DFT results

We ran vdW-DF-cx on CdZnSnO4 (Pmma) (under biaxial strain of -0.8% in the (001) plane) and found that its strain-induced change in total energy is 0.929 meV atom⁻¹ and its mean in-plane stress (negative in compression) is -1.443 GPa.

When MgZnO2 (R3m) (+1.2% uniaxial strain along [11-20]) is calculated with PBE, the static dielectric constant κ is 7.9.

We ran PBE on CaMgH4 (P4/mmm) and found that its volume per atom is 11.0 A^3/atom.

We ran r²SCAN on ε-iron monosilicide and found that its volume per atom is 10.7 A^3/atom.